DFT results

Q: What does PBE0-D3(BJ) give for the gas-phase reaction Ag(MeCp) → Ag + MeCp?
A: The shortest Ag-C distance to the leaving ligand in the reactant is 2.156 Å, the longest Ag-C distance to the leaving ligand in the reactant is 3.507 Å, the total Wiberg-Mayer bond order to the leaving ligand is 0.90, the relaxed force constant of the bond that breaks is 125 N/m, the Bader charge on the leaving ligand in the reactant is -0.33 e and the electronic dissociation energy to unrelaxed fragments is 164 kJ/mol.